| formula | symmetry | case | theory | remark | magnetization M [μB/atom] |
|---|---|---|---|---|---|
| rhombohedral MnAl₂TiO₆ | R3 | +1% biaxial strain in the (0001) plane, other dimensions held | LC-ωPBE | not the ground state | 0.5 |